DFT results

We ran DFT-PBEsol on FeNbO2S2 (space group Pm) (at 8 GPa) and found that its density of states within about 0.2 eV of the Fermi energy is 0.459 states/eV per atom, its spin polarization around the Fermi energy is 13.39 % and its maximum site-projected spin moment is 0.489 Bohr magnetons.
We ran DFT-PBE on ScYN2 (space group C2/m) and found that its calculated density is 5.098 g/cc, its mean NN distance is 2.304 Å, its unit cell dimension a is 11.06 Å, its lattice parameter b is 3.339 Å, its c is 5.799 Å and its ∠(a, c) of the conventional cell is 100.1 degrees.
We ran DFT-PBEsol on HfAl (space group P-6m2) and found that its density of states within about 0.2 eV of the Fermi energy is 1.094 states/eV per atom and its average Fermi velocity is 3.773 10⁵ m/s.
We ran DFT (r2SCAN) on Pb3HfTi2Se9 (space group Cmmm) and found that its mean atomic volume is 26.9 Å³/atom.
We ran rev-vdW-DF2 on an atomically thin sheet of Ge2SeTe (remark: doubtful) and found that its average electron effective mass is 0.37 m_e.
When cubic rhenium trioxide (started as Pm-3m) is calculated with DFT-PBEsol, the E_form is -1.72 eV per atom. Measurements on it find a formation enthalpy of -147 kcal/mol (298 K).
When Ga5BAs6 (space group P3m1) is calculated with DFT (LDA), the E_form is -0.18 eV per atom.
We ran PBE+D3(BJ) on TiSnS4 (space group P3m1) (at 1 GPa) and found that its unit cell dimension a is 3.515 Å, its c is 11.24 Å, its calculated density is 4.069 g/cc, its mean NN distance is 2.490 Å, its shortest bond length from Ti to its first coordination sphere is 2.440 Å and its longest Ti bond length in the first coordination shell is 2.446 Å.
We ran DFT-PBE on ZrSeTe (space group R3m) (remark: doubtful: it includes the strain energy of another functional's geometry) and found that its E_form is -1.00 eV per atom.
We ran DFT-PBEsol on YAl3N4 (space group Pm-3m) and found that its mean atomic volume is 10.3 Å³/atom.
When MoReS4 (space group P-6m2) (at 3 GPa) is calculated with rev-vdW-DF2, the density of states within about 0.2 eV of the Fermi energy is 0.542 states/eV per atom and the maximum site-projected spin moment is 0.000 Bohr magnetons.
When Ti6ZnSn (space group P-6m2) (-0.5% biaxial strain in the (11-20) plane) is calculated with DFT-PBEsol, the unit cell dimension a is 5.703 Å, the c is 4.647 Å, the calculated density is 5.949 g/cc, the mean NN distance is 2.843 Å, the shortest bond length from Ti to its first coordination sphere is 2.837 Å and the longest Ti bond length in the first coordination shell is 2.904 Å.
We ran DFT-PBEsol on HfTiSi2 (space group Pmmm) and found that its calculated density is 7.540 g/cc, its mean NN distance is 2.679 Å, its unit cell dimension a is 3.738 Å, its lattice parameter b is 3.839 Å, its c is 4.336 Å and its average distance from the Hf site to its 12 nearest neighbors is 2.812 Å.
We ran EAM (force field) on CoFe (space group Imma) (+0.8% biaxial strain in the (001) plane) and found that its elastic strain energy is 1.567 meV per atom and its average in-plane stress (tensile positive) is 2.701 GPa.
We ran PBE+U on ErGdMn12P7 (space group P-6) and found that its E_form is -0.70 eV per atom.
When γ-silicon nitride (space group Fd-3m) is calculated with GLLB-SC (remark: doubtful), the hole eff. mass (directional harmonic avg.) is 0.871 m_e.